DFT results

Crystal & Symmetry & Functional & Remark & Result \\
\hline
MgZn2-type ScTc$_{2}$ & - & DFT-PBE & - & theoretical density 7.86 g/cm^3; formation energy with respect to competing phases -122 meV atom⁻¹; cohesive energy per atom 6.27 eV per atom; density of states at the Fermi energy 1.15 per eV per atom \\
Ag$_{9}$GaS$_{4}$Te$_{2}$ & P2$_{1}$3 & r2SCAN+rVV10 & - & formation energy -0.24 eV per atom \\
cubic GaN, doped with 10^15.8 cm⁻³ Mg, grown at 1250 °C with anion share 0.9 and 10^−2 bar of hydrogen, annealed at 800 °C & - & r2SCAN & hydrogen from H2 or its compound with the anion, whichever gives it the lower chemical potential & Fermi level at 300 K 0.250 eV; acceptor ionization energy 0.127 eV \\
(100)-oriented LiMgPtSb surface & F-43m & r2SCAN+rVV10 & - & surface energy σ 0.73 J m⁻² \\